First-principles data

With LDA, we obtain for PdGeS (space group Pca21) ((010) in-plane biaxial strain of +0.75%) (remark: doubtful: the gap is so narrow that the bands may be crossed or inverted) a calculated electronic band gap of 0.1 eV.
With GGA-PBEsol, we obtain for Y2FeC (yttrium iron carbide) (space group Immm) ((001) in-plane biaxial strain of -0.5%) a length of lattice vector a of 3.481 Å, a b lattice parameter of 3.614 Å, a cell parameter along the c axis of 12.71 Å, a D_calc of 5.103 g/cm³, an avg. NN distance r_NN of 2.104 Å and a minimum distance from Fe to its nearest neighbors of 1.807 Å.